compound	symmetry	system	method	remark	result
monoclinic HfO2	P21/c	Os on Hf's site, charge -1, spin 1/2, about C1 symmetry, nucleus: Hf with 7 O at 2.05 to 2.23 Å, 3.16 Å from the atom with the most spin	r²SCAN on HSE06 geometries	-	Voronoi spin population of the atom 0.000 electrons
ordered GeSe0.75S0.25	P-1	Nb_Ge center, an ordered alloy, on the 2i site with 1 S + 2 Se neighbours at a mean 2.53 Å	HSE06	less sure for a partly filled d or f shell; a charge may not be stable	transition level ε(2+/1+) measured from the VBM 0.05 eV; transition level ε(2+/1+) measured down from the CBM 1.42 eV
Mo substituting for Si at the (011) twin boundary in MnP-type NiSi	-	1.51 solute atoms per nm²	LAK + Landauer transport	the same calculation in r2SCAN missed its lab check on pure metals' clean boundaries; the solute hardly binds there; the solute's site lies off the boundary plane; the solute changed the boundary's structure; may not be converged	solute contribution to the specific grain boundary resistance 0.080 fΩ m²; areal resistance 1.96 fΩ m²; ⟨R⟩, average electron reflection probability 52.3 %; areal Landauer conductance 0.2668 ×10¹⁵ S/m²
HCOO adsorbed on Mo(321) precovered with 3.6 N(CH3)2 per nm²	-	1.11 nm² cell	optB88-vdW//rev-vdW-DF2	the same calculation in rev-vdW-DF2 missed its lab check on clean surfaces	reaction energy to form it from the gases H2O, CH4 and H2 -0.23 eV; adsorption energy relative to that on the clean surface (positive = destabilized) 0.36 eV